atomic I adsorbed on Rh(111) precovered with 1.9 acac per nm², 1.57 nm² cell, acac: acetylacetonate; rev-vdW-DF2; minimum adsorbate–surface I–Rh distance 2.67 Å